With G0W0@r2SCAN, we obtain for KYTe2O6 [Pnma] (single point on the r2SCAN geometry) a calculated band gap of 5.30 eV.